Computed values

We ran r2SCAN on a (100)-oriented In4PdSr surface (Cmcm) and found that its specific surface energy is 0.78 J/m^2. When a (101)-oriented BaPd4Sn2 surface (I4/mcm) is calculated with r2SCAN, the specific surface energy is 0.97 J/m^2. When a (10-11)-oriented Al10CdO16 surface (R3m) is calculated with r2SCAN, the specific surface energy is 1.54 J/m^2. We ran r2SCAN on the (001) surface of SrNb6O16 (Amm2) (remark: may be polar) and found that its specific surface energy is 1.12 J/m^2.